First-principles data

We ran r²SCAN ΔSCF on r²SCAN+rVV10 geometries on a surface Ga atom (bonded to 4 O, and to F of the adsorbate; 0.9 Å below the adsorbate-free surface's top heavy atom) beside reacted XeF2 (split into Xe (on Zn) and 2 × F (on Ga)) on bare amorphous InGaZnO4 (coverage 0.86 per nm²) (remark: its lab check passed, but had no case like this; one small patch, and a learned potential made the glass; its calibration, in a metal, may not carry over; other products may be lower) and found that its Ga 2p3/2 BE (vs. E_vac of the adsorbate-free surface, one-point calibration to experiment) is 1123.77 eV.
We ran r²SCAN ΔSCF on r²SCAN+rVV10 geometries on a surface Ga atom (bonded to 3 N, and to Cl of the adsorbate; 0.1 Å below the adsorbate-free surface's top heavy atom) beside reacted SiH2Cl2 (split into ClH2Si (on Ga and N) and Cl (on Ga)) on bare GaN(10-10) (coverage 1.01 per nm²) (remark: its lab check passed, but had no case like this; its calibration, in a metal, may not carry over; other products may be lower) and found that its Ga 2p3/2 BE (vs. E_vac of the adsorbate-free surface, one-point calibration to experiment) is 1122.01 eV.
When a surface Ga atom (bonded to 4 O; 1.6 Å below the surface's top heavy atom; one of 4 alike) of OH-terminated β-Ga2O3(010) with 5.8 terminal and 5.8 bridging hydroxyls per nm² is calculated with PBEsol ΔSCF on r²SCAN+rVV10 geometries (remark: its lab check passed, but had no case like this; its calibration, in a metal, may not carry over), the vacuum-referenced Ga 2p3/2 core-level binding energy calibrated against one experimental peak is 1122.30 eV.
We ran HSE06 ΔSCF on r²SCAN+rVV10 geometries on a Ga atom (bonded to 3 Cl, and to O of the surface) of intact adsorbed GaCl3 on amorphous SiO2 surface with OH at an areal density of 4.1 nm⁻² (θ = 0.69 nm⁻²) (remark: its lab check passed, but had no case like this; one small patch, and a learned potential made the glass; the surface is metastable, as it has a lower form; its calibration, in a metal, may not carry over) and found that its Ga 2p3/2 BE (vs. E_vac of the adsorbate-free surface, one-point calibration to experiment) is 1124.47 eV.